Computed values

one Mn adatom at the triangular-microfaceted B step of the Hf(0001) surface by DFT-PBEsol (remark: functionals disagree on its spin) => shortest distance to an Hf atom at the bottom of the step 2.35 Å, magnitude of the Hirshfeld spin moment at the step's foot 1.60 μB